First-principles data

r2SCAN+U+rVV10 gives monoclinic CsWCl6 in C2/c an electron mass (along a) of 2.6 m_e and an electron mass (along b) of 4.8 m_e.
r2SCAN+rVV10 predicts that tetragonal Cd4BeSe5 in I-4 has an electron mass (in the ab plane) of 0.14 m_e and an electron mass (along c) of 0.13 m_e.
r2SCAN+rVV10 gives CuAu-ordered CuAlSe2 an electron mass (in the ab plane) of 0.20 m_e and an electron mass (along c) of 0.32 m_e.
r²SCAN gives orthorhombic SrCaZnP2 in Cmc21 an electron mass (along a) of 0.16 m_e, an electron mass (along c) of 0.74 m_e and an electron mass (along b) of 1.1 m_e.
r2SCAN+U gives CsCrV2O7 in P2/c an electron mass (along b) of 4.3 m_e and an electron mass (along c) of 6.2 m_e.
r2SCAN+rVV10 gives monoclinic Rb3PrAc2S6 in C2/m an electron mass (along b) of 0.50 m_e, an electron mass (normal to the ab plane) of 0.61 m_e and an electron mass (along a) of 0.76 m_e.
r2SCAN+rVV10 gives monoclinic C10H18CoN2O8 in P21/c an electron mass (along c) of 3.2 m_e and an electron mass (normal to the bc plane) of 47 m_e.
r2SCAN+U gives Ag2FeF5 in Immm an electron mass (along a) of 12 m_e, an electron mass (along b) of 14 m_e and an electron mass (along c) of 26 m_e.
r²SCAN gives tetragonal La2Hf2O5Se2 in I4/mmm an electron mass (in the ab plane) of 0.44 m_e.
r²SCAN predicts that monoclinic Ca3Hf2ZrN6 in C2/m has an electron mass (at 4° from the normal to the ab plane) of 0.32 m_e and an electron mass (across that direction) of 0.31 m_e.
r2SCAN+rVV10 gives Na3PmDy2Te6 in C2/m an electron mass (along a) of 0.39 m_e, an electron mass (along b) of 0.40 m_e and an electron mass (normal to the ab plane) of 0.60 m_e.
r2SCAN+rVV10 gives triclinic C14H18Br2N2S2 in P-1 an electron mass (along [1−10]) of 0.76 m_e and an electron mass (at 27° from [110]) of 7.0 m_e.
r²SCAN gives monoclinic ordered AgTe0.5Se0.5S in Cc an electron mass (at 4° from [10−1]) of 0.37 m_e, an electron mass (along b) of 0.39 m_e and an electron mass (at 5° from [101]) of 1.7 m_e.
r2SCAN+rVV10 predicts that tetragonal CsTlGeI4 in I4mm has an electron mass (in the ab plane) of 0.12 m_e and an electron mass (along c) of 14 m_e.
r2SCAN+rVV10 predicts that Y(HSeO3)(SeO3)·2H2O in P212121 has an electron mass (along b) of 4.7 m_e, an electron mass (along a) of 6.0 m_e and an electron mass (along c) of 6.8 m_e.
r2SCAN+U predicts that tetragonal Cu2CoCl4 in I-42m has an electron mass (in the ab plane) of 18 m_e and an electron mass (along c) of 11 m_e.
r2SCAN+rVV10 gives KIn2AcBr6 in R3 an electron mass (in the ab plane) of 1.4 m_e and an electron mass (along c) of 1.2 m_e.
r2SCAN+rVV10 gives monoclinic C6H14ClNO5 in P21 an electron mass (along b) of 1.8 m_e, an electron mass (at 12° from [101]) of 1.8 m_e and an electron mass (at 6° from [10−1]) of 5.0 m_e.
r2SCAN+rVV10 gives trigonal CaEu2I6 in P-31m an electron mass (in the ab plane) of 0.55 m_e and an electron mass (along c) of 1.2 m_e.
r2SCAN+rVV10 predicts that AgScNpSe4 in Imma has an electron mass (along b) of 7.6 m_e, an electron mass (along c) of 16 m_e and an electron mass (along a) of 31 m_e.
r2SCAN+rVV10 gives triclinic C13H11CdNO7 in P-1 an electron mass (at 5° from the normal to the bc plane) of 4.6 m_e and an electron mass (at 11° from b) of 13 m_e.
r²SCAN predicts that monoclinic AgBiO2 in C2/m has an electron mass (along b) of 0.37 m_e, an electron mass (at 4° from c) of 0.38 m_e and an electron mass (at 4° from the normal to the bc plane) of 1.2 m_e.
r²SCAN gives tetragonal Ag2BeGeSe4 in I-4 an electron mass (in the ab plane) of 0.16 m_e and an electron mass (along c) of 0.15 m_e.
r²SCAN gives tetragonal Ta2NbO6 in P42/mnm an electron mass (in the ab plane) of 1.2 m_e and an electron mass (along c) of 2.0 m_e.
r2SCAN+rVV10 gives orthorhombic C5H4Cl2N2O in Pna21 an electron mass (along a) of 10 m_e, an electron mass (along c) of 13 m_e and an electron mass (along b) of 20 m_e.
r2SCAN+rVV10 predicts that monoclinic Ba7B4Se13 in C2/c has an electron mass (normal to the ab plane) of 1.6 m_e, an electron mass (along b) of 4.2 m_e and an electron mass (along a) of 4.4 m_e.
r²SCAN predicts that triclinic MgAuO2 in P-1 has an electron mass (at 4° from the normal to the ab plane) of 0.32 m_e, an electron mass (at 4° from [1−10]) of 0.56 m_e and an electron mass (at 17° from [110]) of 9.4 m_e.
r²SCAN gives triclinic Fr2Li2SiO4 in P-1 an electron mass (at 20° from [110]) of 0.33 m_e, an electron mass (at 18° from c) of 0.42 m_e and an electron mass (at 16° from [1−10]) of 0.48 m_e.
r2SCAN+rVV10 gives SnGeS2 in P21/m an electron mass (at 27° from the normal to the bc plane) of 0.31 m_e, an electron mass (along b) of 0.38 m_e and an electron mass (at 5° from [10−1]) of 0.80 m_e.
r²SCAN gives trigonal Cs2SO3 in P-3m1 an electron mass (in the ab plane) of 1.4 m_e and an electron mass (along c) of 1.4 m_e.
r2SCAN+U predicts that rhombohedral MnFeTi(PO4)3 in R3c has an electron mass (along c) of 27 m_e.
r2SCAN+rVV10 gives BaSeCl in Immm an electron mass (along b) of 0.13 m_e and an electron mass (along a) of 6.0 m_e.